{"compound": "trigonal Nb3WC2N2", "space_group": "P3m1", "method": "r²SCAN", "electronic DOS in a window of about ±0.2 eV centered on the Fermi energy [states/eV per atom]": 0.249, "modulus of rigidity (Hill average) [GPa]": 207.4, "Hill-averaged Young's modulus [GPa]": 513.6, "elastic stiffness c11 [GPa]": 591.9, "elastic stiffness c12 [GPa]": 209.5, "elastic stiffness c13 [GPa]": 131.6}
{"compound": "tetragonal AuPdV2", "space_group": "P4/mmm", "system": "with the lattice vectors of V2PdCu", "method": "r2SCAN+SOC", "electronic DOS in a window of about ±0.2 eV centered on the Fermi energy [states/eV per atom]": 0.866, "mean Fermi velocity ⟨v_F⟩ [10⁵ m/s]": 3.413}
{"compound": "FeCo5Mg2", "space_group": "I4/mmm", "method": "LDA", "electronic DOS in a window of about ±0.2 eV centered on the Fermi energy [states/eV per atom]": 0.732, "spin polarization P close to the Fermi level [%]": -40.29, "maximum local spin moment [μ_B]": 2.435}
{"compound": "PtGe4S2Te3", "space_group": "Cm", "method": "GGA-PBEsol", "electronic DOS in a window of about ±0.2 eV centered on the Fermi energy [states/eV per atom]": 0.475}